Computed values

GaN, pair made of a substitutional iron impurity at the gallium site and hydrogen in an interstitial position (Fe(Ga)–H(i)), net spin 5 μB at charge +1 and 4 μB at charge 0, in a metastable form at charge 0
functional: HISS
remark: a lower electronic state was found; such barriers missed their lab check, and real ones can be far lower
Marcus electron-capture barrier, q = +1: 0.68 eV
classical hole-capture energy barrier from the crossing of the configuration-coordinate curves, initial charge 0: 0.42 eV
Marcus barrier for hole capture in charge state 0: 0.14 eV

hafnon (HfSiO4), pair made of a substitutional boron impurity at the silicon site and a substitutional phosphorus impurity at the silicon site (B(Si)–P(Si)), charge +1, spin 1/2, about Cs symmetry, nucleus: Hf with 8 O at 2.07 to 2.34 Å, 3.91 Å from the atom with the most spin
functional: DD-PBE0 on HSE06 geometries
Voronoi atomic spin population ρ: 0.000 electrons

clean Rh(111), ordered monolayer of the carboxylic acid C7H5F9O2 (R-COOH → RCOO* + ½ H2, R = 1H,1H,2H,2H-perfluorohexyl), 2.3 molecules per nm², 1 per cell
functional: optB88-vdW on rev-vdW-DF2 geometries
remark: not checked against measurements; noisy by about 0.05 eV
substrate work function before coating: 5.46 eV

an O vacancy with added OH near the interface of nitrided SiO2 on the polar faces of 4H-SiC, 0.9 Å into the amorphous SiO2 from interface 1, the Si face, (0001), of 4H-SiC against nitrided SiO2
functional: HSE06
remark: one site in one model; this method missed its lab check
isotropic 29Si hyperfine splitting constant of the atom bearing the most spin density, in the 0 charge state: -26.0 MHz